Computed values

- Sr6AlFeO2 (space group Fm-3m): GGA-PBEsol a-axis length 10.16 Å, theoretical density 4.061 g/cm^3, average nearest-neighbor distance 2.749 Å, min. Sr–1NN distance 2.539 Å, longest Sr–X distance (X = first-shell neighbor) 2.539 Å